DFT results

Cu5(AsO4)3 [C2/c, No. 15] by r²SCAN+U → density 5.00 g/cm³, energy above competing phases 14 meV/atom
Na7BiMg2HgTeO12 [C2] by HSE06 → calculated band gap 2.68 eV